First-principles data

[r2SCAN+rVV10] FePtSe4 (space group C2/m): mean Fe Bader volume = 10.5 Å3, mean Pt Bader volume = 17.6 Å3, mean Se Bader volume = 23.3 Å3
[DFT (r2SCAN)] orthorhombic ScAu6Zn6 (space group Immm, No. 71): mean atoms-in-molecules (AIM) charge on Sc = 1.73 e, mean atoms-in-molecules (AIM) charge on Au = -0.72 e, mean atoms-in-molecules (AIM) charge on Zn = 0.43 e